DFT results

CuCd$_{2}$InS$_{4}$ (I-42m, No. 121) was studied in GGA-PBEsol, where its elastic stiffness c33 equals 87.58 GPa, its elastic stiffness c44 equals 31.26 GPa, its Poisson's ratio (Hill) equals 0.356, its longitudinal sound speed in the polycrystalline material equals 4.462 km/s, its polycrystalline transverse sound velocity equals 2.108 km/s and its Debye temperature derived from elastic moduli equals 249.6 K.